Crystal; Case; Functional; Remark; Result
(0001) surface of β-Si3N4 bearing 6.0 NH2 and 6.0 NH per square nanometer; band of the symmetric N-H stretch of NH2 bonded to Si (one mode per cell) at the reacting site after the step Ru(dmbd)(CO)3 → Ru(dmbd)(CO)2* + CO (dmbd = 2,3-dimethylbutadiene), 1.5 nm² cell; r²SCAN+rVV10; "not checked against measurements; the product may have lower forms"; IIR per cell (E ⊥ surface) 0.6 km/mol
a-SiO2 terminated by OH at an areal density of 4.1 nm⁻²; band of the antisymmetric C-H stretch of CH3 bonded to O (6 modes per cell) at the reacting site after the step O-H* + Si(nPr)(OMe)3 → O-Si(OMe)3* + C3H8, 1.5 nm² cell; DFT-PBEsol; "not checked against measurements; one small patch, and a learned potential made the glass; the product may have lower forms; rough, from few k-points"; integrated IR absorption intensity per cell, summed over both in-plane polarisations 600 km/mol
(2×1) phase of H-covered Si(001); "band of the Si-B stretch of BH2 bonded to two Si (the lower in wavenumber of 2 such; one mode per cell) at the reacting site after the step BH3(g) + H* → BH2* + H2(g) (at a surface Si atom), 2.4 nm² cell"; DFT-PBEsol; "not checked against measurements; other bonds also changed, which the equation doesn't show; the product may have lower forms"; IIR per cell (E ⊥ surface) 1.3 km/mol
uncovered amorphous InGaZnO4; "band of the umbrella of CH3 bonded to Al (the lower in wavenumber of 2 such; one mode per cell) at the reacting site before the step AlMe2* → AlMe* + Me* (earlier: AlMe3 monomer dissociates at its bond to Me), 1.2 nm² cell"; rev-vdW-DF2; "not checked against measurements; one small patch, and a learned potential made the glass"; IIR per cell (E ⊥ surface) 0.3 km/mol